Simulation summary

A (001) thin film of chromium tetraphosphide (approx. thickness 11 Å, Sb instead of the outermost P) was studied in GGA-PBEsol, where its work function equals 4.49 eV. Sc4InBiN2 (space group P-6m2) was studied in GGA-PBEsol, where its volume equals 17.0 Å³ per atom. Pt2Mg5 (space group C2/c) was studied in HSE, where its density of states within about 0.4 eV of the Fermi level equals 0.315 states/eV per atom. Within rVV10, CdPb2O2BrCl (space group P-1) is found to have a highest zone-centre vibration of the computed cell of 453.3 cm⁻¹ and an energy of mixing from Pb2CdO2Cl2 and Pb2CdO2Br2 in the C2/m structure of 2.052 meV/atom. Within r²SCAN, the Se_N defect (site 3 of 4) in Zr2Hf5C3N4 (space group Cm) (1 out of 12) (remark: doubtful) is found to have a substitution energy of 3.67 eV. Within PET-OMat-S (machine-learned potential), Al4CuNi4Pt (space group Amm2) is found to have an energy of formation of -0.60 eV per atom. The Ag_Sc^0 defect (next to 4 Ag and 9 Sc) in AgRuSc4 (space group P4/mmm) (24-atom supercell, elemental reference states) was studied in r2SCAN+SOC, where its defect formation energy equals -0.04 eV. Within r2SCAN+SOC, the (10-10) surface of HfRhGe (space group P-62m) (17.0 Å film) is found to have a work function of 3.98 eV.